{"compound": "aqueous [Bi(HO2)2(H2O)4]⁺", "system": "roughly octahedral, singlet, ligand bound by 2 O, protonated at O ×2; ligand, in any protonation state: peroxide", "method": "B3LYP-D4/C-PCM with 12 explicit outer waters", "average distance from bismuth to the oxygen donor atoms of the ligand [Å]": 2.261, "mean Bi–O(H2O) bond length [Å]": 2.556, "number of hydrogen bonds donated to outer-sphere water molecules": 7, "H-bond count with outer waters (solute as acceptor)": 6}